Simulation summary

compound  space group  case  functional  remark  lowest principal value of the elastic dipole difference, saddle point minus orientation-averaged ground state (positive = expansive) [eV]  intermediate principal value of the saddle-point elastic dipole tensor relative to the orientation-averaged ground state (positive = expansive) [eV]  highest principal value of the activation elastic dipole tensor (saddle point minus orientation-averaged ground state, positive for expansion) [eV]
wurtzite GaN  P63mc  Fe migration by the vacancy mechanism, path: the lowest for long-range travel within one plane, on Ga's site, paired with a vacancy of Ga, charge -3  r2SCAN  a rival form or path lies close; the supercell may bias an open shell's anisotropy; not checked against measurements  -12.0  -2.0  3.7
diamond-cubic Ge  Fd-3m, #227  Ta_i diffusion, path: the lowest for long-range travel, charge +1  HSE06  the same calculation in r2SCAN missed its lab check  3.6  6.1  12.8
diamond cubic Si  Fd-3m, #227  K_i diffusion, path: the lowest for long-range travel, charge +1  HSE06  the same calculation in r2SCAN missed its lab check  -12.7  8.0  8.0
α-quartz SiO2  P3221  Be migration by the interstitial mechanism, path: the lowest for long-range travel along one line, charge +2  PBEsol  not checked against measurements  -2.5  -0.2  0.3
4H-SiC  -  boron–vacancy pair moving on the silicon sublattice, path: the lowest for long-range travel within one plane, charge 0  DD-r2SCAN  a rival form or path lies close; the supercell may bias an open shell's anisotropy; not checked against measurements  3.7  27.8  31.8
hexagonal GeO2  -  N_i diffusion, path: the lowest for long-range travel, charge -1  r2SCAN  a rival form or path lies close; not checked against measurements  -6.1  -2.0  2.7
wurtzite BeO  -  copper–vacancy pair moving on the beryllium sublattice, path: the lowest for long-range travel within one plane, charge -2  HSE06  a rival form or path lies close; the supercell may bias an open shell's anisotropy; not checked against measurements  -4.9  -3.2  8.7
monoclinic HfO2  P21/c  Nb migration by the vacancy mechanism, path: the lowest for long-range travel along one line, on Hf's site, paired with a vacancy of Hf, charge -3  HSE06  a rival form or path lies close; not checked against measurements  -7.6  9.2  13.6